compound; space group; case; method; remark; result
Ba2WO5; Pnma; +3.6% uniaxial strain along [100]; PBEsol; without LO-TO splitting; top zone-centre optical mode 826 1/cm
B4AlSb3As2; Imm2; +0.75% uniaxial strain along [001]; PBEsol; -; "N(E) within ~0.2 eV of E_F 0.091 states/eV per atom; energy difference ΔE with respect to the unstrained lattice 0.394 meV per atom; applied uniaxial stress (σ > 0 for tension) 0.966 GPa"
Al2Se5; C2/m; -; SCAN+rVV10; -; reciprocal of the direction-averaged inverse hole effective mass 0.818 m₀
Y2H2TeSe3; Pm; -; HSE06+D3; -; "max. Γ phonon freq. (computed cell) 2408 1/cm; energy of mixing ΔE_mix (reference states: YHSe2 and YHTe2, both in space group P21/m) 25.68 meV per atom"
RhCu3Ag; Cm; -; optB88-vdW; -; ΔH_f 0.1 eV atom⁻¹
Ga7AlAs7Bi; R3m; -; r²SCAN; "doubtful; metallic, and in good metals electrons carry most of the heat; the lattice part leaves out scattering by electrons, so may be too high"; c-axis lattice thermal conductivity at room temperature 5.927 W m⁻¹ K⁻¹
Co2B; I4/mcm; -; SevenNet-0 (machine-learned potential); -; ΔH_f -0.3 eV atom⁻¹
AgLuSr2F8; I4/mmm; -; r²SCAN+D3(BJ)-ATM; -; ΔH_f -3.8 eV atom⁻¹